First-principles data

CoNiB2 in C2/m / LAK (remark: doubtful: it includes the strain energy of another functional's geometry) / formation energy from the elements: -0.13 eV/atom
SrMgPd2Ga in I-4m2, tetragonal, neutral palladium monovacancy (V_Pd), 25-atom supercell / DFT-HSE06 / density of electronic states g(E) within roughly 0.4 eV on either side of the Fermi level: 0.401 states/eV per atom
galena (PbS) in Fm-3m, Mg substituting for Pb, 6.25% Mg / sX-LDA / calculated largest energy gap near the Fermi level: 0.484 eV / calculated energy of the lowest unoccupied state relative to the highest occupied state: 0.484 eV; vs experiment: undoped PbS (Fm-3m): band gap = 0.41 eV (bulk)
CuMn2GeO6 in R3, rhombohedral / optPBE-vdW / density of electronic states g(E) within roughly 0.4 eV on either side of the Fermi level: 0.490 states/eV per atom / spin polarisation near the Fermi level: 68.83 % / largest local magnetic moment (spin contribution): 3.822 μB
HfMoN2(010) surface in Pnma, orthorhombic, t_film = 4.5 Å / DFT-PBEsol / surface energy γ: 2.55 J/m^2
ordered In0.5Al0.5P0.75As0.25 in R3m, rhombohedral, arsenic-site germanium (Ge_As) (next to 3 Al and 1 In), 1 in every 6 substituted / DFT-HSE06 / calculated largest energy gap near the Fermi level: 1.564 eV / calculated energy of the lowest unoccupied state relative to the highest occupied state: 0.000 eV
TaSn2 in I4/mcm, tetragonal, neutral tantalum monovacancy (V_Ta), 24-atom supercell / DFT-r2SCAN / density of electronic states g(E) within roughly 0.4 eV on either side of the Fermi level: 0.566 states/eV per atom
Zr2Pt2GaBi(110) surface in I-42d, tetragonal, t_film = 8.9 Å / HSEsol+SOC / IP: 4.03 eV
Ta3MoRu10Co2 in I4/mmm, tetragonal / BEEF-vdW (remark: doubtful: it includes the strain energy of another functional's geometry) / energy of mixing ΔE_mix (reference states: Ta2Ru5Co and Mo2Ru5Co, both in space group P4/mmm): -2.749 meV atom⁻¹
La3YSi4 in Amm2, orthorhombic / DFT-PBEsol / atomic volume: 23.9 Å3/atom
ScInAlN3 in P3m1, trigonal, neutral nitrogen monovacancy (V_N) (next to 3 In and 1 Sc), 48-atom supercell / DFT-r2SCAN / largest local magnetic moment (spin contribution): 0.087 μB
Ba2AuSe in Cmcm, (001) surface, 11.8 Å film / HISS / density of electronic states g(E) within roughly 0.2 eV on either side of the Fermi level: 0.545 states/eV per atom